Relaxed structures from a DFT study of vanadium (V, which isn't a vacancy) on Y's site in Y2O3 (Ia-3)

They can include metastable forms and reference structures, such as a clean host or a free molecule. Learned potentials proposed many of the starting structures, and made any amorphous part.

A periodic cell (O96VY63, charge +1, net moment 1 μB), relaxed in HSE06:
160
Lattice="0 -10.5872 -10.5872 10.5872 0 10.5872 -10.5872 -10.5872 0" pbc="T T T"
O -1.583 -11.853 -9.427
O -4.131 -14.287 -9.323
O -6.568 -17.043 -8.969
Y -7.936 -18.547 -7.974
Y -4.952 -15.872 -7.943
Y -2.642 -13.233 -7.944
Y -0.33 -10.587 -7.94
O -6.566 -14.717 -6.899
O -4.021 -11.746 -6.9
O 1.317 -9.431 -6.893
O -6.178 -19.868 -6.764
O -4.163 -17.481 -6.56
O -1.151 -12.192 -6.57
O -8.958 -17.161 -6.456
O -3.688 -14.61 -6.456
O -1.583 -9.322 -6.453
Y -5.295 -13.231 -5.641
Y 0.014 -7.942 -5.634
Y -2.649 -16.222 -5.293
Y -7.939 -15.529 -5.292
Y -2.644 -10.932 -5.297
Y 2.664 -10.3 -5.317
Y -5.253 -18.546 -4.953
Y 0 -13.234 -4.951
O -6.883 -17.172 -4.166
O -3.676 -19.896 -4.124
O -1.604 -14.613 -4.141
O 1.616 -11.859 -4.148
O -3.689 -9.319 -4.123
O -1.163 -17.481 -4.023
O -6.454 -14.276 -4.013
O -4.138 -12.189 -4.022
O 1.168 -8.997 -4.03
O -1.161 -6.9 -4.024
O 4.035 -9.434 -3.761
O -4.033 -17.057 -3.696
O -9.317 -14.71 -3.682
O 1.27 -14.725 -3.697
O -1.265 -11.75 -3.698
Y -2.64 -13.235 -2.658
Y 2.645 -7.948 -2.663
Y -2.64 -18.527 -2.635
Y -5.642 -15.881 -2.647
Y -0.343 -15.881 -2.647
Y -7.942 -13.227 -2.63
Y 2.646 -13.239 -2.645
Y -4.948 -10.586 -2.644
Y 0.345 -10.587 -2.648
Y 5.639 -10.589 -2.649
Y -2.648 -7.941 -2.64
Y -0.344 -5.294 -2.647
O -1.265 -20.012 -1.595
O 1.27 -17.038 -1.596
O -4.033 -14.705 -1.597
O 4.022 -11.739 -1.613
O -1.285 -9.449 -1.587
O 1.27 -6.464 -1.611
O -6.553 -11.741 -1.532
O -1.163 -14.281 -1.27
O -9.42 -12.178 -1.263
O 1.157 -12.197 -1.274
O 6.449 -8.986 -1.271
O 4.133 -6.899 -1.28
O -1.161 -3.687 -1.269
O -1.604 -17.149 -1.152
O 3.69 -14.611 -1.16
O -3.676 -11.866 -1.169
O 6.898 -11.855 -1.17
O 1.601 -9.319 -1.163
O -4.139 -8.996 -1.233
O -1.602 -6.569 -1.158
O -6.883 -14.59 -1.127
Y 0 -18.529 -0.342
Y -5.253 -13.217 -0.34
Y 5.296 -13.234 -0.349
Y -0.013 -7.948 -0.341
Y 2.647 -16.224 0.001
Y -2.649 -15.54 0
Y -7.923 -10.875 0.024
Y 2.643 -10.935 0
Y -2.679 -10.257 0.008
Y 7.943 -10.243 0.004
Y 2.648 -5.646 -0.002
Y -2.646 -4.96 0.002
Y -0.005 -13.234 0.345
Y 5.292 -7.944 0.348
Y 0.014 -2.646 0.341
Y -5.332 -7.961 0.365
O 1.591 -14.617 1.159
O -1.618 -11.856 1.15
O -6.916 -9.302 1.179
O 3.685 -9.319 1.16
O -3.696 -6.614 1.166
O 6.899 -6.565 1.163
O 1.629 -4.014 1.163
O 1.179 -17.51 1.285
O -4.163 -14.281 1.267
O 4.13 -12.195 1.267
O -1.236 -8.988 1.279
O 9.436 -8.983 1.277
O 1.147 -6.902 1.269
O -6.178 -11.894 1.471
O -1.296 -14.706 1.618
O 1.255 -11.744 1.607
O 6.566 -9.429 1.607
O 4.021 -6.458 1.606
O -1.264 -4.137 1.601
O 1.317 -1.156 1.6
O -4.211 -9.58 1.722
Y -2.685 -13.217 2.608
Y 2.642 -13.23 2.647
V -5.563 -10.588 2.647
Y -0.368 -10.587 2.647
Y 4.945 -10.587 2.647
Y 2.642 -7.945 2.648
Y 0.346 -5.294 2.64
Y 0.346 -15.881 2.654
Y -2.685 -7.958 2.686
Y 7.946 -7.942 2.651
Y 5.635 -5.303 2.65
Y 2.651 -2.627 2.681
O -4.211 -11.595 3.572
O 1.255 -9.431 3.687
O -1.296 -6.469 3.676
O 9.323 -6.451 3.694
O 4.02 -4.132 3.676
O 1.147 -14.273 4.025
O -1.236 -12.187 4.015
O 4.13 -8.979 4.027
O 6.457 -6.888 4.03
O 1.179 -3.665 4.01
O 3.685 -11.856 4.134
O -1.618 -9.319 4.144
O 1.591 -6.558 4.135
O 6.891 -3.974 4.128
O 3.672 -1.286 4.114
Y -0.005 -7.941 4.95
Y 5.255 -2.627 4.929
Y -2.679 -10.918 5.286
Y 2.643 -10.24 5.294
Y 7.941 -5.628 5.293
Y 2.648 -4.951 5.293
Y -0.012 -13.226 5.636
Y 5.296 -7.941 5.643
O 1.601 -11.856 6.457
O 3.69 -6.564 6.454
O 8.986 -4.019 6.452
O 6.448 -1.592 6.527
O 1.157 -8.978 6.568
O 4.135 -3.684 6.554
O -1.285 -11.726 6.881
O 4.022 -9.436 6.907
O 6.566 -6.453 6.901
Y 0.345 -10.588 7.942
Y 2.646 -7.936 7.939
Y 4.95 -5.294 7.941
Y 7.939 -2.647 7.934
O 6.566 -4.135 8.98
O 4.135 -6.904 9.328
O 1.616 -9.316 9.442

A periodic cell (O96VY63, net moment 2 μB), relaxed in HSE06:
160
Lattice="0 -10.5872 -10.5872 10.5872 0 10.5872 -10.5872 -10.5872 0" pbc="T T T"
O -1.57 -11.861 -9.426
O -4.122 -14.276 -9.32
O -6.561 -17.054 -8.981
Y -7.941 -18.533 -7.939
Y -4.944 -15.884 -7.945
Y -2.644 -13.233 -7.94
Y -0.326 -10.608 -7.923
O -6.563 -14.724 -6.902
O -4.026 -11.748 -6.901
O 1.264 -9.414 -6.898
O -6.455 -19.613 -6.567
O -4.138 -17.488 -6.567
O -1.174 -12.193 -6.558
O -8.979 -17.15 -6.455
O -3.689 -14.611 -6.458
O -1.604 -9.321 -6.449
Y -5.294 -13.234 -5.643
Y -0.004 -7.937 -5.639
Y -2.645 -16.226 -5.298
Y -7.941 -15.532 -5.294
Y -2.652 -10.933 -5.289
Y 2.627 -10.264 -5.315
Y -5.298 -18.541 -4.954
Y 0.022 -13.215 -4.969
O -3.693 -19.907 -4.135
O -6.9 -17.156 -4.14
O -1.595 -14.604 -4.149
O 1.606 -11.852 -4.119
O -3.694 -9.319 -4.128
O -1.16 -17.482 -4.026
O -6.455 -14.273 -4.026
O -4.14 -12.193 -4.019
O 1.157 -8.986 -4.028
O -1.163 -6.893 -4.024
O -4.026 -17.045 -3.694
O -9.317 -14.716 -3.688
O 1.273 -14.719 -3.728
O -1.265 -11.744 -3.691
O 4.016 -9.443 -3.699
Y -5.64 -15.885 -2.652
Y -0.34 -15.877 -2.66
Y -2.647 -18.528 -2.648
Y -7.94 -13.233 -2.644
Y -2.647 -13.234 -2.647
Y 2.645 -13.235 -2.649
Y -4.954 -10.591 -2.633
Y 0.346 -10.583 -2.641
Y 5.638 -10.592 -2.65
Y -2.647 -7.94 -2.645
Y 2.646 -7.941 -2.647
Y -0.345 -5.289 -2.643
O -1.269 -20.015 -1.602
O 1.273 -17.037 -1.607
O -4.029 -14.724 -1.602
O 4.023 -11.752 -1.605
O -6.568 -11.749 -1.565
O -1.269 -9.423 -1.599
O 1.277 -6.438 -1.594
O -1.155 -14.276 -1.274
O 1.161 -12.195 -1.267
O -4.134 -8.986 -1.267
O 6.456 -8.988 -1.269
O 4.136 -6.896 -1.265
O -1.142 -3.686 -1.255
O -1.6 -17.149 -1.165
O -6.9 -14.616 -1.174
O 3.689 -14.615 -1.169
O -9.431 -12.201 -1.24
O 6.899 -11.861 -1.156
O 1.605 -9.312 -1.153
O -1.602 -6.562 -1.158
O -3.699 -11.864 -1.144
Y 0.003 -18.531 -0.346
Y -5.316 -13.254 -0.324
Y 5.296 -13.239 -0.35
Y 0.004 -7.927 -0.339
Y 2.651 -16.232 -0.002
Y -2.643 -15.535 -0.004
Y -7.963 -10.99 0.049
Y 2.647 -10.936 0.001
Y -2.65 -10.242 0.005
Y 7.951 -10.247 0.004
Y 2.666 -5.617 0.022
Y -2.632 -4.943 0.001
Y 0 -13.234 0.35
Y 5.297 -7.945 0.346
Y -5.294 -7.955 0.351
Y 0.049 -2.662 0.404
O 1.608 -14.612 1.157
O -1.605 -11.857 1.165
O -6.907 -9.352 1.158
O 3.685 -9.319 1.162
O -3.687 -6.568 1.155
O 6.897 -6.56 1.156
O 1.165 -17.487 1.27
O -4.121 -14.275 1.265
O -6.562 -12.325 1.334
O 4.136 -12.195 1.27
O -1.156 -8.98 1.274
O 9.441 -8.992 1.276
O 1.16 -6.856 1.274
O 1.739 -3.956 1.267
O -1.268 -14.72 1.608
O 1.269 -11.744 1.609
O -4.039 -9.447 1.608
O 6.567 -9.433 1.606
O 4.029 -6.467 1.605
O -1.235 -4.134 1.614
O 1.323 -1.252 1.723
Y 0.349 -15.881 2.647
Y -2.651 -13.236 2.647
Y 2.646 -13.234 2.647
Y -5.699 -10.639 2.627
Y 4.944 -10.587 2.648
Y -2.647 -7.941 2.647
Y 2.647 -7.936 2.646
Y 7.94 -7.941 2.647
Y 5.619 -5.273 2.63
V 2.646 -2.647 2.647
Y -0.351 -10.585 2.652
Y 0.405 -5.242 2.667
O 3.97 -4.042 3.571
O -4.06 -11.747 3.68
O 1.267 -9.415 3.688
O -1.256 -6.434 3.686
O 9.313 -6.448 3.689
O 1.156 -14.273 4.025
O -1.172 -12.192 4.027
O 4.128 -8.981 4.024
O 6.439 -6.889 4.018
O 1.268 -3.556 3.96
O 3.554 -1.338 4.027
O 3.685 -11.856 4.137
O -1.607 -9.313 4.139
O 1.612 -6.529 4.136
O 6.863 -4.02 4.133
Y 0 -7.926 4.943
Y 5.244 -2.632 4.89
Y 2.669 -4.891 5.245
Y -2.663 -10.938 5.293
Y 2.642 -10.236 5.296
Y 7.929 -5.634 5.291
Y -0.003 -13.23 5.644
Y 5.29 -7.938 5.64
O 3.687 -6.55 6.437
O 1.604 -11.854 6.464
O 8.981 -4.02 6.451
O 4.136 -3.68 6.534
O 6.435 -1.607 6.549
O 1.154 -8.98 6.567
O -1.275 -11.742 6.9
O 4.02 -9.432 6.901
O 6.562 -6.453 6.896
Y 2.646 -7.941 7.941
Y 4.943 -5.294 7.928
Y 7.94 -2.647 7.941
Y 0.349 -10.587 7.953
O 6.568 -4.139 8.982
O 4.138 -6.901 9.314
O 1.605 -9.331 9.444

A periodic cell (O96VY63, charge -1, net moment 3 μB), relaxed in HSE06:
160
Lattice="0 -10.5872 -10.5872 10.5872 0 10.5872 -10.5872 -10.5872 0" pbc="T T T"
O -1.607 -11.857 -9.419
O -4.136 -14.274 -9.317
O -6.564 -17.039 -8.98
Y -7.941 -18.532 -7.937
Y -4.944 -15.882 -7.942
Y -2.643 -13.231 -7.94
Y -0.322 -10.611 -7.938
O -6.565 -14.723 -6.902
O -4.03 -11.746 -6.896
O 1.264 -9.413 -6.894
O -6.462 -19.568 -6.564
O -4.136 -17.486 -6.565
O -1.175 -12.188 -6.558
O -8.985 -17.145 -6.452
O -3.693 -14.612 -6.452
O -1.608 -9.313 -6.445
Y -5.294 -13.234 -5.641
Y -0.002 -7.941 -5.637
Y -2.64 -16.228 -5.298
Y -7.941 -15.533 -5.293
Y -2.647 -10.931 -5.291
Y 2.644 -10.266 -5.317
Y -5.299 -18.535 -4.952
Y 0.023 -13.231 -4.972
O -3.689 -19.907 -4.139
O -6.9 -17.152 -4.138
O -1.601 -14.608 -4.141
O 1.6 -11.852 -4.119
O -3.694 -9.315 -4.13
O -1.155 -17.486 -4.026
O -6.452 -14.278 -4.03
O -4.139 -12.193 -4.022
O 1.151 -8.979 -4.019
O -1.164 -6.894 -4.021
O -4.021 -17.044 -3.693
O -9.318 -14.723 -3.692
O 1.27 -14.713 -3.687
O -1.274 -11.739 -3.686
O 4.021 -9.435 -3.692
Y -0.342 -15.876 -2.654
Y 2.643 -13.234 -2.651
Y 5.64 -10.592 -2.654
Y -2.645 -18.53 -2.649
Y -5.638 -15.883 -2.646
Y -7.938 -13.234 -2.642
Y -2.647 -13.234 -2.647
Y -4.952 -10.592 -2.639
Y 0.344 -10.585 -2.647
Y -2.65 -7.938 -2.644
Y 2.646 -7.94 -2.647
Y -0.347 -5.289 -2.64
O -1.268 -20.02 -1.605
O 1.271 -17.039 -1.604
O -4.02 -14.729 -1.608
O -6.564 -11.755 -1.606
O 4.024 -11.745 -1.601
O -1.273 -9.424 -1.6
O 1.272 -6.446 -1.601
O -1.156 -14.275 -1.271
O -9.427 -12.205 -1.269
O 1.158 -12.19 -1.264
O -4.139 -8.982 -1.268
O 6.457 -8.987 -1.272
O 4.142 -6.901 -1.274
O -1.155 -3.688 -1.263
O -1.601 -17.154 -1.163
O -6.895 -14.617 -1.174
O 3.686 -14.611 -1.158
O -3.693 -11.86 -1.152
O 6.898 -11.859 -1.158
O 1.606 -9.316 -1.155
O -1.605 -6.561 -1.155
Y 0.005 -18.535 -0.347
Y -5.318 -13.237 -0.321
Y 5.294 -13.236 -0.35
Y 0.005 -7.933 -0.342
Y 2.648 -16.231 -0.001
Y -2.648 -15.537 -0.002
Y -7.948 -10.978 0.048
Y 2.647 -10.935 0
Y -2.654 -10.24 0.005
Y 7.947 -10.245 0.005
Y 2.649 -5.615 0.024
Y -2.637 -4.938 0.004
Y -0.001 -13.234 0.348
Y 5.295 -7.94 0.344
Y -5.298 -7.951 0.356
Y 0.048 -2.654 0.391
O 1.608 -14.61 1.159
O -1.602 -11.856 1.158
O -6.911 -9.318 1.161
O 3.691 -9.324 1.158
O -3.689 -6.563 1.159
O 6.901 -6.568 1.152
O 1.62 -4.021 1.171
O 1.158 -17.482 1.269
O -4.12 -14.28 1.265
O -6.465 -12.208 1.272
O 4.135 -12.196 1.271
O -1.159 -8.983 1.272
O 9.435 -8.986 1.273
O 1.167 -6.9 1.27
O -1.264 -14.723 1.603
O 1.27 -11.746 1.609
O -4.031 -9.433 1.606
O 6.565 -9.432 1.606
O 4.029 -6.468 1.601
O -1.27 -4.133 1.617
O 1.272 -1.171 1.621
Y 0.347 -15.881 2.647
Y -2.652 -13.237 2.647
Y 2.646 -13.234 2.647
Y -5.685 -10.635 2.64
Y -0.351 -10.586 2.649
Y 4.945 -10.587 2.647
Y -2.647 -7.94 2.647
Y 2.646 -7.936 2.644
Y 7.94 -7.94 2.647
Y 5.615 -5.27 2.644
V 2.646 -2.647 2.647
Y 0.39 -5.246 2.654
O -4.025 -11.748 3.677
O 1.269 -9.429 3.687
O -1.263 -6.448 3.688
O 9.315 -6.449 3.688
O 4.021 -4.122 3.673
O 1.158 -14.273 4.023
O -1.158 -12.194 4.024
O 4.135 -8.986 4.025
O 6.445 -6.895 4.021
O 1.171 -3.673 4.022
O 3.685 -11.858 4.135
O -1.605 -9.318 4.135
O 1.617 -6.563 4.133
O 6.9 -4.024 4.126
O 3.672 -1.272 4.123
Y 0.004 -7.93 4.938
Y 5.245 -2.64 4.903
Y 2.653 -4.903 5.246
Y -2.658 -10.943 5.29
Y 2.645 -10.237 5.295
Y 7.933 -5.635 5.289
Y -0.001 -13.232 5.644
Y 5.288 -7.933 5.641
O 3.687 -6.557 6.448
O 1.607 -11.857 6.452
O 8.982 -4.022 6.452
O 1.158 -8.982 6.563
O 4.133 -3.676 6.563
O 6.448 -1.606 6.557
O -1.269 -11.746 6.899
O 4.022 -9.429 6.898
O 6.561 -6.448 6.899
Y 2.646 -7.94 7.941
Y 4.937 -5.289 7.93
Y 7.94 -2.647 7.941
Y 0.355 -10.591 7.951
O 6.562 -4.135 8.983
O 4.135 -6.899 9.318
O 1.606 -9.324 9.433

A periodic cell (O96VY63, charge +1, net moment 1 μB), relaxed in DD-r2SCAN (26.7% exact exchange):
160
Lattice="0 -10.5661 -10.5661 10.5661 0 10.5661 -10.5661 -10.5661 0" pbc="T T T"
O -1.58 -11.829 -9.408
O -4.123 -14.258 -9.305
O -6.554 -17.014 -8.95
Y -7.916 -18.511 -7.949
Y -4.944 -15.841 -7.928
Y -2.637 -13.206 -7.929
Y -0.328 -10.566 -7.924
O -6.554 -14.688 -6.886
O -4.014 -11.723 -6.886
O 1.313 -9.412 -6.879
O -6.166 -19.822 -6.745
O -1.149 -12.168 -6.557
O -4.155 -17.445 -6.547
O -8.94 -17.127 -6.441
O -3.681 -14.581 -6.444
O -1.58 -9.303 -6.44
Y -5.284 -13.204 -5.628
Y 0.013 -7.926 -5.62
Y -2.644 -16.188 -5.283
Y -7.924 -15.499 -5.28
Y -2.639 -10.909 -5.286
Y 2.661 -10.277 -5.307
Y -5.245 -18.51 -4.947
Y 0.001 -13.208 -4.944
O -6.87 -17.138 -4.158
O -3.67 -19.856 -4.116
O -1.6 -14.584 -4.133
O 1.618 -11.837 -4.143
O -3.682 -9.301 -4.114
O -1.161 -17.446 -4.015
O -6.441 -14.247 -4.005
O -4.129 -12.165 -4.014
O 1.167 -8.98 -4.023
O -1.159 -6.887 -4.015
O 4.027 -9.415 -3.751
O -4.025 -17.022 -3.688
O -9.299 -14.68 -3.674
O 1.267 -14.695 -3.69
O -1.26 -11.727 -3.69
Y -2.635 -13.209 -2.652
Y 2.64 -7.932 -2.657
Y -2.635 -18.49 -2.63
Y -5.628 -15.849 -2.641
Y -0.341 -15.849 -2.641
Y -7.926 -13.2 -2.625
Y 2.641 -13.213 -2.639
Y -4.94 -10.566 -2.639
Y 0.342 -10.566 -2.643
Y 5.626 -10.566 -2.643
Y -2.644 -7.926 -2.633
Y -0.342 -5.283 -2.641
O -1.261 -19.971 -1.591
O 1.267 -17.003 -1.592
O -4.025 -14.676 -1.594
O 4.014 -11.716 -1.61
O -1.283 -9.431 -1.583
O 1.267 -6.452 -1.608
O -6.54 -11.717 -1.531
O -1.161 -14.252 -1.266
O -9.399 -12.153 -1.259
O 1.154 -12.172 -1.272
O 6.437 -8.967 -1.268
O 4.125 -6.885 -1.276
O -1.159 -3.679 -1.267
O 3.683 -14.583 -1.157
O -3.67 -11.842 -1.166
O 6.884 -11.831 -1.168
O 1.598 -9.3 -1.161
O -4.133 -8.978 -1.229
O -1.599 -6.556 -1.155
O -1.6 -17.114 -1.149
O -6.87 -14.561 -1.124
Y 0.001 -18.491 -0.338
Y -5.245 -13.188 -0.334
Y 5.285 -13.207 -0.346
Y -0.013 -7.933 -0.338
Y 2.643 -16.191 0.003
Y -2.644 -15.51 0.001
Y -7.905 -10.855 0.025
Y 2.637 -10.912 0
Y -2.676 -10.238 0.011
Y 7.927 -10.223 0.004
Y 2.642 -5.633 -0.002
Y -2.641 -4.952 0.001
Y -0.006 -13.207 0.343
Y 5.282 -7.928 0.346
Y 0.013 -2.64 0.339
Y -5.32 -7.949 0.367
O -1.615 -11.831 1.149
O 1.589 -14.588 1.157
O -6.889 -9.305 1.204
O 3.677 -9.3 1.158
O -3.69 -6.602 1.162
O 6.885 -6.551 1.162
O 1.626 -4.005 1.159
O 1.179 -17.477 1.284
O -4.155 -14.253 1.265
O 4.122 -12.171 1.265
O -1.234 -8.97 1.277
O 9.417 -8.964 1.275
O 1.145 -6.888 1.267
O -6.166 -11.877 1.463
O -1.293 -14.676 1.617
O 1.252 -11.72 1.604
O 6.552 -9.409 1.604
O 4.013 -6.444 1.604
O -1.262 -4.128 1.597
O 1.313 -1.154 1.597
O -4.205 -9.562 1.723
Y 0.343 -15.849 2.648
Y -2.683 -13.187 2.604
Y 2.637 -13.204 2.641
V -5.565 -10.566 2.642
Y -0.364 -10.566 2.642
Y 4.936 -10.566 2.642
Y 2.637 -7.928 2.643
Y 7.929 -7.926 2.647
Y 0.343 -5.283 2.636
Y 5.622 -5.292 2.646
Y -2.683 -7.946 2.68
Y 2.65 -2.621 2.667
O -4.205 -11.57 3.562
O 1.252 -9.412 3.68
O -1.293 -6.457 3.668
O 9.304 -6.438 3.687
O 4.013 -4.118 3.668
O 1.145 -14.244 4.017
O -1.234 -12.163 4.008
O 4.122 -8.961 4.019
O 6.443 -6.874 4.023
O 1.179 -3.655 4
O 3.677 -11.832 4.126
O -1.615 -9.301 4.136
O 1.589 -6.544 4.127
O 6.876 -3.964 4.122
O 3.678 -1.261 4.08
Y -0.006 -7.925 4.941
Y 5.246 -2.617 4.917
Y -2.676 -10.894 5.273
Y 2.637 -10.221 5.284
Y 7.925 -5.614 5.283
Y 2.643 -4.941 5.281
Y -0.013 -13.199 5.622
Y 5.285 -7.925 5.631
O 1.598 -11.832 6.445
O 3.683 -6.549 6.441
O 8.967 -4.01 6.439
O 4.127 -3.673 6.539
O 6.433 -1.588 6.514
O 1.154 -8.96 6.556
O -1.283 -11.701 6.868
O 4.014 -9.416 6.894
O 6.553 -6.44 6.889
Y 0.342 -10.566 7.927
Y 2.641 -7.919 7.923
Y 4.942 -5.283 7.925
Y 7.922 -2.641 7.918
O 6.553 -4.126 8.962
O 4.127 -6.893 9.312
O 1.618 -9.295 9.428

A periodic cell (O96VY63, net moment 2 μB), relaxed in DD-r2SCAN (26.7% exact exchange):
160
Lattice="0 -10.5661 -10.5661 10.5661 0 10.5661 -10.5661 -10.5661 0" pbc="T T T"
O -1.562 -11.838 -9.408
O -4.115 -14.247 -9.302
O -6.548 -17.018 -8.964
Y -7.924 -18.494 -7.923
Y -4.936 -15.851 -7.929
Y -2.638 -13.206 -7.925
Y -0.321 -10.588 -7.906
O -6.55 -14.695 -6.888
O -4.018 -11.725 -6.888
O 1.262 -9.395 -6.885
O -6.441 -19.57 -6.554
O -4.13 -17.453 -6.553
O -1.172 -12.169 -6.545
O -8.962 -17.115 -6.442
O -3.681 -14.582 -6.445
O -1.6 -9.303 -6.438
Y -5.284 -13.208 -5.629
Y -0.004 -7.921 -5.626
Y -2.64 -16.192 -5.287
Y -7.926 -15.502 -5.282
Y -2.646 -10.91 -5.279
Y 2.623 -10.245 -5.305
Y 0.022 -13.19 -4.962
Y -5.288 -18.503 -4.946
O -3.685 -19.867 -4.125
O -6.886 -17.121 -4.131
O -1.592 -14.575 -4.14
O 1.602 -11.829 -4.112
O -3.687 -9.3 -4.121
O -1.158 -17.448 -4.017
O -6.443 -14.244 -4.017
O -4.132 -12.169 -4.011
O 1.154 -8.967 -4.02
O -1.162 -6.88 -4.017
O -4.018 -17.011 -3.686
O -9.299 -14.686 -3.68
O 1.271 -14.691 -3.72
O -1.263 -11.721 -3.683
O 4.008 -9.424 -3.691
Y -0.338 -15.845 -2.654
Y -2.642 -18.491 -2.642
Y -5.627 -15.853 -2.645
Y -7.924 -13.207 -2.638
Y -2.642 -13.208 -2.641
Y 2.639 -13.209 -2.645
Y -4.947 -10.57 -2.629
Y 0.343 -10.562 -2.637
Y 5.625 -10.57 -2.643
Y -2.643 -7.924 -2.641
Y 2.641 -7.925 -2.641
Y -0.343 -5.279 -2.639
O -1.266 -19.975 -1.598
O 1.27 -17.003 -1.603
O -4.021 -14.694 -1.599
O -6.555 -11.724 -1.562
O 4.015 -11.729 -1.602
O -1.266 -9.404 -1.596
O 1.274 -6.425 -1.591
O -1.153 -14.247 -1.271
O 1.158 -12.171 -1.265
O -4.126 -8.967 -1.265
O 6.444 -8.97 -1.265
O 4.128 -6.882 -1.262
O -1.14 -3.679 -1.252
O -1.597 -17.115 -1.161
O -6.887 -14.586 -1.171
O 3.681 -14.585 -1.168
O -9.411 -12.177 -1.234
O 6.886 -11.837 -1.153
O 1.602 -9.294 -1.151
O -1.599 -6.549 -1.157
O -3.692 -11.84 -1.142
Y 0.003 -18.493 -0.342
Y -5.306 -13.225 -0.321
Y 5.285 -13.212 -0.347
Y 0.003 -7.912 -0.337
Y 2.645 -16.197 -0.002
Y -2.638 -15.506 -0.003
Y 2.641 -10.913 0
Y -2.644 -10.223 0.004
Y 7.937 -10.229 0.004
Y 2.658 -5.604 0.023
Y -2.628 -4.935 0.001
Y -7.945 -10.967 0.051
Y -0.001 -13.207 0.347
Y -5.284 -7.939 0.348
Y 5.286 -7.929 0.344
Y 0.05 -2.662 0.401
O 1.605 -14.583 1.155
O -1.603 -11.834 1.163
O -6.894 -9.331 1.156
O 3.677 -9.301 1.159
O -3.68 -6.554 1.153
O 6.882 -6.546 1.155
O 1.162 -17.452 1.268
O -4.113 -14.246 1.263
O -6.544 -12.296 1.33
O 4.128 -12.172 1.267
O -1.154 -8.962 1.271
O 9.423 -8.974 1.275
O 1.157 -6.845 1.272
O 1.731 -3.953 1.263
O -1.266 -14.69 1.606
O 1.266 -11.721 1.606
O -4.031 -9.427 1.605
O 6.554 -9.414 1.603
O 4.02 -6.454 1.603
O -1.235 -4.128 1.611
O 1.33 -1.262 1.733
Y 0.346 -15.849 2.642
Y -2.646 -13.209 2.643
Y 2.641 -13.208 2.642
Y -5.684 -10.616 2.621
Y -0.349 -10.564 2.646
Y 4.936 -10.566 2.642
Y -2.642 -7.925 2.642
Y 2.64 -7.921 2.641
Y 7.924 -7.925 2.642
Y 5.603 -5.261 2.624
V 2.641 -2.642 2.642
Y 0.399 -5.233 2.663
O 3.951 -4.021 3.551
O -4.049 -11.721 3.673
O 1.263 -9.398 3.682
O -1.254 -6.422 3.679
O 9.294 -6.435 3.681
O 1.154 -14.244 4.017
O -1.169 -12.168 4.019
O 4.12 -8.964 4.016
O 6.425 -6.875 4.009
O 1.26 -3.553 3.954
O 3.551 -1.33 4.021
O 3.677 -11.832 4.129
O -1.604 -9.295 4.131
O 1.61 -6.518 4.128
O 6.844 -4.011 4.126
Y 0 -7.911 4.936
Y 5.232 -2.621 4.883
Y 2.661 -4.882 5.233
Y -2.657 -10.914 5.283
Y 2.637 -10.218 5.286
Y 7.911 -5.62 5.28
Y -0.003 -13.203 5.631
Y 5.278 -7.922 5.626
O 3.678 -6.536 6.423
O 8.962 -4.012 6.437
O 1.601 -11.83 6.452
O 4.127 -3.672 6.518
O 6.421 -1.604 6.536
O 1.151 -8.962 6.555
O -1.272 -11.718 6.887
O 4.012 -9.412 6.887
O 6.548 -6.44 6.882
Y 0.347 -10.567 7.94
Y 2.641 -7.925 7.925
Y 4.935 -5.282 7.911
Y 7.924 -2.641 7.925
O 6.554 -4.131 8.963
O 4.13 -6.887 9.295
O 1.604 -9.313 9.428
